Computed values

| Crystal | Method | Remark | Thermochemical threshold at 0 K [eV] |
|---|---|---|---|
| gas-phase dissociative ionization e⁻ + GaCl2(StBu) → GaCl(StBu) + Cl⁺ + 2 e⁻ | ωB97M-V//ωB97X-D3(BJ) | not checked against measurements | 17.20 |